Simulation summary

We ran r2SCAN on triclinic Ti₂Ta₄Nb₅ in P1̄ and found that its plasma frequency is 4.90 eV, its root-mean-square Fermi velocity is 3.47 ×10⁵ m/s, its ρ·λ is 7.84 ×10⁻¹⁶ Ω m², its ω_p,min is 4.63 eV, its ω_p,max is 5.31 eV and its resistivity–mean free path product along the best axis is 6.72 ×10⁻¹⁶ Ω m².
We ran r2SCAN shifted to the HSE06 gap on NaNbO3 in Pmn21 and found that its static refractive index n(0) is 2.16, its high-frequency dielectric constant is 4.67, its n(589 nm) is 2.24, its birefringence in the long-wavelength limit is 0.068, its Δn at 589 nm is 0.085 and its constringence is 20.
When orthorhombic Tl₃CoCl₆ in Cmc2₁ is calculated with r2SCAN+U+rVV10, the (ρλ)_max (worst transport axis) is 192 ×10⁻¹⁶ Ω m² and the current spin polarisation P is -90 %.
When monoclinic RbTl₅Br₆ in C2/m is calculated with r2SCAN+rVV10, the average net Bader charge per Rb atom is 0.83 e, the average net Bader charge per Tl atom is 0.67 e and the average net Bader charge per Br atom is -0.70 e.
We ran r2SCAN shifted to the HSE06 gap on cubic Cs₂NaAlH₆ in Fm3̄m and found that its static refractive index n(0) is 1.84, its high-frequency dielectric constant is 3.40, its n(589 nm) is 1.90, its constringence is 23, its photon energy hν at the 1 per micron onset of direct absorption is 4.47 eV and its calculated offset of the absorption onset above the band gap is 1.31 eV.
When triclinic C₁₈H₂₆CuN₄O₄ in P1̄ is calculated with r2SCAN+rVV10, the stiffness matrix element C45 is -1.5 GPa, the stiffness matrix element C46 is -4.2 GPa and the stiffness matrix element C56 is 4.3 GPa.
When monoclinic CaPtInSn in C2/m is calculated with r2SCAN, the interband ε_2 averaged over 800–2500 nm is 27.
We ran r2SCAN on orthorhombic ScAuSi in Pnma and found that its interband contribution to ε_2 at 3 eV is 16 and its interband contribution to ε_2 at 5 eV is 8.8.
We ran r2SCAN+rVV10 on tetragonal Rb₂MgTiS₄ in I4̄ and found that its modulus of the titanium nuclear quadrupole coupling e²Qq/h is 15.1 MHz, its max. NQR freq. (Ti) is 3.23 MHz, its EFG V_zz (S) is 1.88 ×10²¹ V/m², its EFG asymmetry parameter η at the S site is 0.68, its modulus of the sulfur nuclear quadrupole coupling e²Qq/h is 3.15 MHz and its max. NQR freq. (S) is 1.69 MHz.
When triclinic Fr₂Np₃O₈(TeO₃)₂ in P1̄ is calculated with r2SCAN+U, the n(Te 5p) per atom summed over filled states is 1.9, the Te 5p-band center vs. VBM (occupied states) is -4.16 eV, the n(O 2p) per atom summed over filled states is 4.6 and the O 2p-band center vs. VBM (occupied states) is -2.45 eV.
We ran r2SCAN on orthorhombic Nb₁₄WPd in Cmmm and found that its ε_1 at 633 nm is -9.2 and its ε_2 at 633 nm is 25.
When triclinic Rb₂NaNbS₄ in P1̄ is calculated with r2SCAN+rVV10 shifted to the HSE06 gap, the RI at 589 nm (vibration direction 22° from a) is 2.17, the refractive index at 589 nm in a direction 21° from the b axis is 2.19 and the n(589 nm) at 15° from c is 2.23.